At the DD-RSH-CAM level, Cr on Al's site in CuAu-ordered GaAlAs2 (P-4m2) (an ordered alloy) (remark: this method missed its lab check) shows a highest stable charge of 1 e and a lowest stable charge of -1 e.

According to r2SCAN with HSE06 band edges, Y on Sr's site in cubic SrTiO3 (Pm-3m) (remark: a further charge may be stable; this method missed its lab check) has a highest stable charge of 1 e and a lowest stable charge of 0.00 e.

At the DD-RSH-CAM level, a H atom occupying a N lattice site in Si₂CN₄ (Aea2) (substitutional site 8b, coordination number 1 with C ligands, mean bond length at the site 1.21 Å) (remark: a further charge may be stable) shows a highest stable charge of 2 e.

According to r2SCAN with HSE06 band edges, a Si atom occupying a Ta lattice site in B-Ta₂O₅ (C2/c) (remark: this method missed its lab check) has a highest stable charge of 3 e and a lowest stable charge of -1 e.

At the HSE06 level, Na at an interstitial site in tetragonal perovskite BaTiO₃ (remark: the perfect host is probably unstable at 0 K; a lower state may be missing; this method missed its lab check) shows a highest stable charge of 1 e and a lowest stable charge of 0.00 e.

According to r2SCAN with HSE06 band edges, a Ge atom occupying a Mg lattice site in MgAl₂O₄ spinel (remark: a further charge may be stable) has a highest stable charge of 2 e and a lowest stable charge of 0.00 e.

At the DD-RSH-CAM level, Ag at an interstitial site in ZB InAs (remark: a lower state may be missing; this method missed its lab check) shows a highest stable charge of 1 e and a lowest stable charge of 0.00 e.

At the HSE06 level, Ni at an interstitial site in ordered PbZr₀.₅Ti₀.₅O₃ (R3m) (remark: a lower state may be missing; a further charge may be stable; this method missed its lab check) shows a highest stable charge of 4 e and a lowest stable charge of 0.00 e.